{"compound": "CdSnGe2Cl8", "space_group": "P-1", "method": "r²SCAN+rVV10", "energy above hull [meV/atom]": 57, "cohesive energy [eV/atom]": 3.04, "density [g/cm³]": 3.36, "formation energy with spin-orbit coupling [eV/atom]": -1.082}